Calculated properties

At the r2SCAN+D3(BJ) level, Ge2CO2 (I-4m2) shows a calculated smallest valence-to-conduction band gap at the same k-point of 1.967 eV.

According to GGA-PBE, a sheet of GaTe has an EA of 3.79 eV.